Computed values

Crystal, Symmetry, System, Method, Remark, Result
TaN, "P-62m, #189", "cleavage fracture on (10-11) planes, ε-phase structure, cut between atomic planes 0.53 Å apart, with N outermost on both sides", r2SCAN+rVV10 on r2SCAN geometries, not checked against measurements; r2SCAN probably overstates the clean faces' magnetism, "Griffith work of fracture after relaxation in a 1×1 in-plane cell (both fracture surfaces together) 5.83 J/m2; rigid decohesion energy (sum over both surfaces, no relaxation) 6.55 J/m2; ideal cleavage strength (rigid separation, estimated at the opening where the r2SCAN stress peaks) 51.2 GPa"
reaction Ni(EtCp)2* → Ni(EtCp)* + (EtCp)* on Al-terminated NiAl(100), -, -, r2SCAN+rVV10//rev-vdW-DF2, this method puts whole depositions too far uphill, "reaction energy E_rxn, non-interacting separate adsorbates -3.77 eV"
the gas-phase abstraction Mo((CH3)3CN)2Cl2 + H → Mo((CH3)3CN)2Cl + HCl, -, -, ωB97M-V//ωB97X-D3(BJ), this method missed its lab check on activation energies, ΔH‡(298 K) relative to separated reactants on the doublet surface -13.6 kJ mol⁻¹
"substitutional B on the C sublattice with added H, close to the interface of SiO2 on 4H-SiC(11-20)", -, 2.2 Å into the 4H-SiC from interface 1, TASK, one site in one model; one charge is only metastable; the same calculation in HSE06 missed its lab check, thermodynamic charge-state transition energy (0/-1) measured from the valence band top of 4H-SiC 3.08 eV
the reaction Ti(CH3)Cl3* → Ti(CH2)Cl3* + H* on Si/Ti-terminated Ti5Si3(0001), -, -, r2SCAN+rVV10//rev-vdW-DF2, "the same calculation in rev-vdW-DF2 missed its lab check; run without spin, with rev-vdW-DF2's change with spin added; the program warned about an electronic state; it probably has a faster way to split", Ea from the adsorbed reactant 0.48 eV; ETS − E(gas-phase reactant) -2.52 eV
B diffusion along the Σ7 (321)[-111] symmetric tilt grain boundary in fcc Rh, -, -, RPBE, the same calculation in r2SCAN missed its lab check, Em of interstitial B along [-111] 1.01 eV; Em of interstitial B along [1-45] 1.56 eV
"indium gallium oxide (amorphous, 1 In per 1 Ga)", -, "Ga atom (bonded to 4 O; 3.12 Å from the defect) at interstitial H (charge +1; as a hydroxyl; nearest metals Ga at 2.5 Å, In at 2.6 Å, In at 2.9 Å, Ga at 3.1 Å and Ga at 3.2 Å)", DFT-r2SCAN, such values missed their lab check; a learned potential made the glass, C_Q(⁷¹Ga) 12.7 MHz; EFG tensor asymmetry 0.22
MgF2(110), -, "reaction Mg* + 2 F* + C2H6(g) → Mg vacancy + MgF(C2H5)(g) + HF(g) at a top Mg atom (originally bonded to 5 F), 1.58 nm² cell", HSE06-D3(BJ)//r2SCAN+rVV10, r2SCAN+rVV10 missed its lab check on which materials etch, net reaction energy per atom removed 8.02 eV